[HSE06 with spin-orbit coupling] wurtsalt ZnZrN2 [P3m1]: spin splitting at the conduction edge in HSE06 = 4 meV, band gap with spin-orbit coupling in HSE06 = 3.18 eV, spin splitting at the valence edge in HSE06 = 0.000 meV, linear coefficient of the valence edge's spin splitting in HSE06 = 0.02 eV Å, excess of the least direct gap over the band gap with spin-orbit coupling in HSE06 = 0.73 eV, valley splitting of the valence edge in HSE06 = 0.000 meV
[HSE06] double perovskite Sr₂LuBiO₆: computed least direct gap = 4.09 eV, density = 7.53 g/cm³, energy above competing phases = -48 meV/atom
[r2SCAN+DMFT at 600 K] delafossite PdCrO₂ (remark: with mostly assumed scattering): paramagnet's electronic thermal conductivity at 600 K by DMFT = 19.2 W/(m K), paramagnet's power factor at 600 K by DMFT = 4.8 μW/(cm K²)
[HSE06] Mg₂CdZnS₄ (magnesium cadmium zinc sulfide) [I4̄2m, no. 121] (remark: with a line 94% as strong at 264 cm⁻¹): frequency of the strongest infrared line in HSE06 = 341 cm⁻¹
[r2SCAN] TmIr3B2 [P6/mmm]: mean ε2 of the transitions between bands from 800 to 2500 nm = 31.2, mean absorption of a small sphere in water from 700 to 1350 nm = 4.8 μm² per μm³, mean absorption of a small sphere in water from 400 to 700 nm = 14.7 μm² per μm³
[r2SCAN] KBaLaWO₆ [F4̄3m, no. 216]: shear modulus = 40 GPa, Young's modulus = 109 GPa
[HSE06] KLa5Te8 [I-4]: formation energy = -1.81 eV per atom
[r2SCAN] ZrPtGe (zirconium platinum germanide) [Pnma, no. 62]: density = 11.60 g/cm³, energy above competing phases = 58 meV/atom, cohesive energy = 6.15 eV/atom, states at Fermi level = 0.07 per eV per atom
[HSE06] Ca₇Sn₃O₂ (calcium tin oxide) [Cmmm, no. 65]: magnetic moment = 0.00 μB per atom
[HSE06] P₄O₇S [P1̄, no. 2]: computed band gap = 5.16 eV
[r2SCANh] Cs₂NiCl₅ (cesium nickel chloride) [P4/mmm, no. 123]: magnetic moment = 0.00 μB per atom
[r2SCAN] intermetallic Sr₃MgZn₃ (021) surface [Cmcm, no. 63]: surface energy = 0.54 J/m²
[r2SCAN] Hf₃PtN (hafnium platinum nitride) [Cmcm, no. 63], (130) facet: work function = 3.92 eV
[HSE06] Ho₂CuS (holmium copper sulfide) [Cmcm, no. 63] (remark: 4f moments left out): magnetic moment = 0.00 μB per atom
[PBEsol] BaBiO₃ (barium bismuth oxide) [Pm3̄m, no. 221], (110) facet: work function = 4.57 eV
[r2SCAN] RhSi [Pnma], (011) surface: surface energy = 1.58 J/m²